Computed values

Cs2 Rh3 S6 in C2/m was studied in r²SCAN, where its incompressibility equals 54 GPa.
Ge2 Sb2 Zr5(100) in Cmce was studied in the study of adsorption in HSE06 (starting from r2SCAN's structures), where its E_ads(H) from HSE06 equals -0.77 eV, its adsorption energy E_ads of OH calculated with the HSE06 hybrid functional equals -1.672 eV and its difference in adsorption energy (H minus OH) at the HSE06 level equals 0.90 eV.
Cu8 Ga7 O16 Ta1 in P1 was studied in r²SCAN, where its formation energy from the elements equals -1.4 eV per atom.
Cu1 P2 Sb1 Te6 in R-3 was studied in r2SCAN+rVV10, where its calculated minimum vertical gap between the valence and conduction bands equals 0.97 eV.
Mg5 Tc2 in P63/mmc was studied in r²SCAN, where its net spin moment equals 0.0 μ_B/atom.
Within HSE06, Ba15CaHf4Ti12O48 in R3m is found to have a V/N of 13 Å3/atom.
Within r2SCAN, against HSE06's band edges, a Si(As) center in ordered BeSn0.5Ge0.5As2 in I-4 is found to have an acceptor ionization energy of 0.07 eV and an energy separation between the deepest defect level and the nearest band edge of 0.07 eV.
α-strontium monouranate was studied in r²SCAN, where its density ρ equals 7.86 g/cm^3, its formation energy ΔEcp relative to the most competing phases equals -64 meV atom⁻¹ and its E_coh equals 6.55 eV per atom.
Within r²SCAN, Ba2HoTaO6 (barium holmium tantalate) in Fm-3m is found to have a formation energy from the elements of -3.5 eV per atom.
Within r²SCAN, As1 Si1 Zr4(010) in Pmc21 is found to have a work function of 3.8 eV.
CdSnGeAsP in P1 was studied in r2SCAN+rVV10, where its density ρ equals 5.72 g/cm^3, its formation energy ΔEcp relative to the most competing phases equals 82 meV atom⁻¹ and its E_coh equals 3.15 eV per atom.
Within r2SCAN+rVV10, Ba1 Pd3 Sb1 in Imma is found to have a formation energy from the elements of -0.7 eV per atom.